DFT results

Compound & Case & Theory & Remark & Adsorption energy difference from the bare surface (positive if weaker) [eV] \\
\hline
(CH$_3$)$_3$CNH$_2$ on the methylcyclopentadienyl-modified Ir(111) slab (initial MeCp surface density 1.9 per nm²) & in-plane cell area 1.61 nm² & r2SCAN+rVV10//rev-vdW-DF2 & the same calculation in rev-vdW-DF2 missed its lab check on clean surfaces; the clean surface's cell may differ in width & 0.31 \\
SiHCl$_2$ adsorbed on the C$_6$H$_6$-precovered, Si-terminated C54-TiSi$_2$(111) surface (1.7 C$_6$H$_6$/nm²) & in-plane cell area 1.82 nm² & rev-vdW-DF2 & this method missed its lab check on clean surfaces; the clean surface's cell may differ in width & -0.26 \\
MoF$_5$ on the Si-terminated (110) surface of Mo$_3$Si precovered with 5.2 I/nm² & in-plane cell area 1.35 nm² & rev-vdW-DF2 & this method missed its lab check on clean surfaces; an adsorbed state may be short-lived & 0.70 \\
Al(CH3)2Cl adsorbed on Al-terminated θ-CuAl2(001) precovered with 1.1 iPr-amd per nm² & 1.83 nm² cell, iPr-amd: N,N'-diisopropylacetamidinate & rev-vdW-DF2 & this method missed its lab check on clean surfaces; the clean surface's cell may differ in width & -0.03 \\
HCOO on Cp-precovered Rh(211) (1.7 Cp/nm²) & in-plane cell area 1.78 nm² & optB88-vdW//rev-vdW-DF2 & the same calculation in rev-vdW-DF2 missed its lab check on clean surfaces; the search may have missed a lower arrangement of the layer; the clean surface's cell may differ in width & -0.08 \\
Mo(PF3)6 adsorbed on Mo(110) precovered with 4.6 H per nm² & 1.75 nm² cell & r2SCAN+rVV10//rev-vdW-DF2 & the same calculation in rev-vdW-DF2 missed its lab check on clean surfaces; a ligand is bound by another atom than usual; it binds differently on the clean surface & -0.36 \\
Ni(iPr-amd)2 adsorbed on Ni/Si-terminated NiSi(111) precovered with 2.6 H per nm² & 1.54 nm² cell, iPr-amd: N,N'-diisopropylacetamidinate & rev-vdW-DF2 & this method missed its lab check on clean surfaces; the layer rearranges into a higher form than its reference, and a lower one may exist; it binds differently on the clean surface & 0.05 \\
I adatom on Ru(0001) with 1.9 1,3-cyclohexadiene molecules per nm² preadsorbed & 1.59 nm² cell, chd: 1,3-cyclohexadiene & optB88-vdW//rev-vdW-DF2 & the same calculation in rev-vdW-DF2 missed its lab check on clean surfaces; the clean surface's cell may differ in width & 0.03 \\
SiHI2 adsorbed on Si-terminated IrSi(011) (axes b < a < c) precovered with 2.5 CH2CHCH2 per nm² & in-plane cell area 1.57 nm² & rev-vdW-DF2 & this method missed its lab check on clean surfaces; the layer rearranges into a higher form than its reference, and a lower one may exist; an adsorbed state may be short-lived & 0.50 \\
Al(C2H5)3 adsorbed on Al/Ir-terminated IrAl(110) precovered with 2.9 CH2CHCH2 per nm² & 1.02 nm² cell & r2SCAN+rVV10//rev-vdW-DF2 & the same calculation in rev-vdW-DF2 missed its lab check on clean surfaces; an adsorbed state may be short-lived; it may split as it lands; a bond is so stretched that an adsorbate may be little more than its pieces & 1.10 \\
adsorbed HCl on the Ni-terminated δ-phase Ni$_2$Si(100) slab (lattice parameters b < a < c) with a preadsorbed Si coverage of 15.3 nm⁻² & in-plane cell area 1.05 nm² & optB88-vdW//rev-vdW-DF2 & the same calculation in rev-vdW-DF2 missed its lab check on clean surfaces; an adsorbed state may be short-lived; it binds differently on the clean surface & 0.08 \\
Al(CH3)2 adsorbed on Al-terminated RuAl(100) precovered with 2.5 Me-amd per nm² & 1.61 nm² cell, Me-amd: N,N'-dimethylacetamidinate & RPBE//rev-vdW-DF2 & the same calculation in rev-vdW-DF2 missed its lab check on clean surfaces; the clean surface's cell may differ in width & 1.08 \\
SiCl$_4$ on the Si-terminated (111) surface of CoSi$_2$ precovered with 5.4 Co/nm² & in-plane cell area 1.12 nm² & optB88-vdW//rev-vdW-DF2 & the same calculation in rev-vdW-DF2 missed its lab check on clean surfaces; it binds differently on the clean surface & -0.55 \\
AlH(CH$_3$)$_2$ on Al/Co-terminated CoAl(110) with 6.6 preadsorbed CH$_3$ per nm² & in-plane cell area 0.91 nm² & RPBE//rev-vdW-DF2 & the same calculation in rev-vdW-DF2 missed its lab check on clean surfaces; the layer rearranges into a higher form than its reference, and a lower one may exist; an adsorbed state may be short-lived; it may split as it lands & 1.41 \\
Al(CH$_3$)$_3$ on the Al-terminated (110) surface of Al$_3$Ta precovered with 5.7 I/nm² & in-plane cell area 1.4 nm² & r2SCAN+rVV10//rev-vdW-DF2 & the same calculation in rev-vdW-DF2 missed its lab check on clean surfaces; the layer rearranges into a higher form than its reference, and a lower one may exist; it may split as it lands; an adsorbed state may be short-lived; it binds differently on the clean surface & 0.61 \\
SiH$_3$Cl on Co/Si-terminated CoSi(100) in the presence of preadsorbed silicon (13.7 × 10¹⁴ atoms/cm²) & in-plane cell area 1.17 nm² & RPBE//rev-vdW-DF2 & the same calculation in rev-vdW-DF2 missed its lab check on clean surfaces; it may split as it lands; it binds differently on the clean surface & 0.92 \\
NbCl$_5$ on the Si-terminated (10-12) surface of NbSi$_2$ precovered with 5.2 I/nm² & in-plane cell area 1.53 nm² & rev-vdW-DF2 & this method missed its lab check on clean surfaces; it may split as it lands; the clean surface was searched harder than the layer; it binds differently on the clean surface & 1.80 \\